Calculated properties

When a two-dimensional structure of NbSSe is calculated with DFT (PBE), the density of states within about 0.2 eV of the Fermi energy is 0.880 states/eV per atom.
We ran PBE+D3(BJ) on NiPtTe2 in R3m, #160 (-0.5% equibiaxial strain in (0001)) and found that its density of states within about 0.2 eV of the Fermi energy is 0.511 states/eV per atom, its average electron speed at the Fermi level is 7.110 10⁵ m/s, its energy difference ΔE with respect to the unstrained lattice is 0.414 meV/atom and its mean in-plane stress σ_∥ (positive = tensile) is -0.703 GPa.
When Re2S3Te in Pmn21, #31 is calculated with DFT-LDA, the density of states within about 0.4 eV of the Fermi energy is 0.786 states/eV per atom.
We ran DFT (PBE) on Ba3ZrTi2O9 in P4mm (+2.25% biaxial strain in the (001) plane) and found that its calculated band gap E_g is 1.66 eV.
When C2CsLuO6 in C2/c, #15 is calculated with SevenNet-0 (machine-learned potential), the lowest ω_opt(Γ) (< 0 if imaginary) is 18.42 1/cm.
When BaSrZr2O6 in P4/mmm (+6.75% shear strain between [100] and [001]) is calculated with GW (G0W0 from PBE), the calculated band gap E_g is 4.38 eV.
We ran DFT (PBE) on Al2GaInN4 in P-42m, #111 and found that its volume is 12.2 Å³ per atom.
When GeO4Si in Cmmm, #65 (+0.8% equibiaxial strain in (001)) is calculated with DFT (PBEsol), the lattice parameter a is 6.111 angstrom, the lattice parameter b is 6.178 angstrom, the c is 2.773 angstrom, the density ρ is 5.226 g/cc, the average nearest-neighbour interatomic distance is 1.814 angstrom and the smallest first-neighbour distance of silicon is 1.797 angstrom.